Calculated properties

Calculations on a Ga atom (neighbours O at 1.85, 1.86, 1.94 and 2.05 Å; H at 1.80 Å; nearest metal Ga at 2.91 Å; 1.6 Å from the defect) at an O vacancy holding one H (charge +1; as H on metal; the missing O was bonded to 1 In and 2 Ga; nearest metals Ga at 1.6 Å, In at 2.1 Å, Ga at 2.1 Å, In at 3.5 Å and Ga at 3.7 Å) in amorphous In-Ga-O with In:Ga = 1:1 with LAK ΔSCF on r2SCAN geometries (remark: not checked against measurements; a learned potential made the glass; without the cell's charged background, about 0.2 eV higher per unit of positive charge) yield a core-level Ga 2p binding-energy shift (relative to its element's mean in the defect-free film) of 0.43 eV.
With HSE06 on r2SCAN geometries, we obtain for a Ga atom (bonded to 4 O; 3.52 Å from the defect) at an O vacancy holding one H (charge -1; as H on metal; the missing O was bonded to 3 Ga; nearest metals Ga at 1.7 Å, Ga at 1.8 Å, Ga at 2.2 Å, Zn at 2.9 Å and Ga at 3.1 Å) in amorphous Ga-Zn oxide (Ga:Zn = 2:1) (remark: such values missed their lab check; a learned potential made the glass; metals trap two of the electrons) a quadrupole coupling C_Q of ⁷¹Ga of 14.4 MHz.
Calculations on the bound vacancy–phosphorus pair in cubic aluminium (Al) [Fm-3m] (nearest neighbors of P: 12 Al) with r²SCAN (remark: not checked against measurements) yield a binding energy of interstitial P to the vacancy (positive if they attract, without zero-point energy) of 2.73 eV and a binding energy of interstitial P to the vacancy (positive if they attract, with zero-point energy) of 2.77 eV.
Calculations on a Zn atom (bonded to 3 O of the surface) of the adsorbed product of the step O-H* + O-ZnEt* → (O)2Zn* + C2H6 (earlier: ZnEt2 binds at O-H and loses Et as C2H6) on amorphous InGaZnO4 with 6.9 OH per nm² (coverage 0.86 per nm²) with r2SCAN ΔSCF on r2SCAN+rVV10 geometries (remark: its lab check passed, but had no case like this; one small patch, and a learned potential made the glass; the surface is metastable, as it has a lower form; the product may have lower forms) yield a core-level Zn 2p3/2 binding-energy shift (relative to the substrate's own line) of 1.42 eV, an initial-state part of the Zn 2p3/2 shift (relative to the substrate's own line) of 1.15 eV and a final-state (screening) part of the Zn 2p3/2 shift (relative to the substrate's own line) of 0.27 eV.
With transition-state theory on r2SCAN+rVV10, we obtain for the reaction O-Mn(C5H5)* + H2O → O-Mn(OH)* + CpH (co-reactant's ligand exchange; following O-H* + MnCp2 → O-Mn(C5H5)* + CpH; the grafted Mn is bonded to one O and one OH of the surface) on α-cristobalite SiO2(101) with 4.9 single silanols per nm² (1.63 nm² cell) (remark: this method missed its lab check on barriers; a lower path may exist; the products lie above the transition state; the reference surface isn't in its lowest form; the reference surface relaxed to a lower form) a log10 of the rate constant of crossing the barrier in s⁻¹ (from the adsorbed state, 300 °C) of 8.5 and a log10 of the rate constant of crossing the barrier in s⁻¹ (from the adsorbed state, 400 °C) of 9.1.
Calculations on the reaction Si2Cl6(g) → Si2Cl5* + Cl* (dissociative adsorption) at the two atoms of one dimer (bare Si and bare Si) on otherwise passivated Si(001)-(2×1):Cl surface (2.36 nm² supercell) with r2SCAN+rVV10 yield a Si-Si distance at the transition state (a bond that the reaction forms) of 3.19 Å, a Cl-Si distance at the transition state (a bond that the reaction forms) of 2.22 Å and a Si-Cl distance at the transition state (a bond that the reaction breaks) of 2.33 Å.
With r2SCAN-D4//ωB97X-D3(BJ), we obtain for the gas-phase dissociation TiCl3(hfac) → TiCl2(hfac) + Cl (hfac: hexafluoroacetylacetonato) (remark: not checked against measurements) a bond dissociation energy at 0 K of 3.10 eV.
Calculations on Ir(C2H4)2(acac) adsorbed on Ir(111) precovered with 6.2 CH3 per nm² (1.61 nm² cell, acac: acetylacetonate) with optB88-vdW//rev-vdW-DF2 (remark: the same calculation in rev-vdW-DF2 missed its lab check on clean surfaces; it may split as it lands; it binds differently on the clean surface) yield a change in adsorption energy from the clean surface (positive if weaker) of 1.50 eV.
Calculations on an ordered monolayer of the sulfonic acid C12H26O3S (R-SO3H → RSO3* + ½ H2, R = dodecyl) on adsorbate-free Ag(111) surface (3.97 molecules/nm², 2 per cell) with rev-vdW-DF2 (remark: this kind of calculation missed its lab check; such tilts were far too large) yield a mean tilt of the tails from the surface normal of 45 degrees.
With HSE06 on r2SCAN geometries, we obtain for an In atom (bonded to 6 O; 2.50 Å from the defect) at interstitial H (charge +1; as a hydroxyl; nearest metals In at 2.5 Å, In at 2.5 Å, In at 2.7 Å, Zn at 3.0 Å and In at 3.3 Å) in amorphous indium gallium zinc oxide with an atomic ratio of In:Ga:Zn = 2:1:2 (remark: such values missed their lab check, which had only other elements; a learned potential made the glass) a quadrupole coupling C_Q of ¹¹⁵In of 266 MHz.
Calculations on nitrogen interstitial at the 90-degree C-core basal-plane Shockley partial in hexagonal carborundum (SiC) [P63mc] (4H polytype, Burgers vector 1/3⟨1-100⟩, line along ⟨11-20⟩, glide plane (0001), core structure: glide set, with the single-period reconstruction, one defect per 12.3 Å of line) with r²SCAN yield a distance from N to its nearest atom (in the bulk, charge 0) of 1.38 Å, a Löwdin charge of N (in the bulk, charge 0) of -0.73 e, a Hirshfeld moment of N (in the bulk, charge 0) of 0.10 μB and a relaxation volume (in the bulk, charge 0) of 11.5 Å³.
Calculations on gaseous GaCl2(NHtBu) (name: (tert-butylamido)dichlorogallium) with binary-encounter-Bethe (BEB) theory on G0W0 levels//ωB97X-D3(BJ) (remark: not checked against measurements) yield a total electron-impact ionization cross section at 10 eV of 0.0665 Å², a total electron-impact ionization cross section at 12 eV of 0.422 Å², a total electron-impact ionization cross section at 15 eV of 2.86 Å², a total electron-impact ionization cross section at 20 eV of 8.22 Å², a total electron-impact ionization cross section at 30 eV of 15.7 Å² and a total electron-impact ionization cross section at 50 eV of 21.7 Å².